Calculations on holes in Ba3Bi2TeO9 in P-3c1 with r2SCAN with spin–orbit coupling yield a Seebeck coefficient (1e+18 cm⁻³ doping, 600 K) of 702 μV/K, a Seebeck coefficient (1e+19 cm⁻³ doping, 600 K) of 503 μV/K, a Seebeck coefficient (1e+20 cm⁻³ doping, 600 K) of 305 μV/K and a Seebeck coefficient (1e+21 cm⁻³ doping, 600 K) of 108 μV/K.
With r2SCAN+rVV10 and r2SCAN, we obtain for Sn2SeS in P2_1/m a frequency of the most intense IR-active phonon of 127 cm^-1, a band strength A of the most intense IR absorption of 457 km/mol, a combined IR intensity of all vibrational modes of 2271 km/mol and a frequency of the highest polar LO mode of 270 cm^-1.
With r2SCAN+rVV10, we obtain for Ag2ZnSiTe4 in I-4 (at a temperature of 300 K) a lattice thermal conductivity of 1.1 W/m-K, a κL (isotopically pure) of 1.1 W/m-K, a κL at 100 nm grain size of 0.74 W/m-K, a phonon thermal diffusivity of 0.79 mm²/s, an isochoric volumetric heat capacity of 1.35 MJ/(m³ K) and a heat-capacity-weighted mean anharmonic linewidth relative to frequency (%) of 3.8.
Calculations on SrAs2O6 in P-31m with r²SCAN yield a vibrational free energy F_vib at T = 50 K of 78 meV per atom, a vibrational free energy F_vib at T = 100 K of 77 meV per atom, a vibrational free energy F_vib at T = 200 K of 70 meV per atom, a vibrational free energy F_vib at T = 298 K of 56 meV per atom, a vibrational free energy F_vib at T = 600 K of -19 meV per atom and a vibrational free energy F_vib at T = 1000 K of -172 meV per atom.
With r2SCAN+rVV10, we obtain for K2Sn2Se5 in C2/c a phonon cutoff frequency of 254 cm^-1, a maximum longitudinal phonon frequency at the Gamma point of 254 cm^-1, a DOS-weighted average phonon frequency ωav of 124 cm^-1, a Debye temperature ΘD based on the mean phonon frequency ⟨ω⟩ of 237 K, a width of the largest phonon bandgap of 18 cm^-1 and a zero-point energy correction of 23.0 meV per atom.
Calculations on NiIrF6 in R-3 with HSE yield an electronic contribution to the dielectric constant of 2.85, an optical refractive index of 1.69, an optical birefringence of 0.032, a reflectivity below the band gap of 0.065 and an electronic polarisability of 8.82 Å³ per formula unit.
With r²SCAN, we obtain for AgIrTeO6 in P-31c an average on-site IFC (Ag) of 66 N/m, an average on-site IFC (Ir) of 632 N/m, an average on-site IFC (Te) of 518 N/m and an average on-site IFC (O) of 205 N/m.
With r²SCAN, we obtain for Li4NpO5 in I4/m a total magnetic moment per atom of 0.00 μ_B/atom.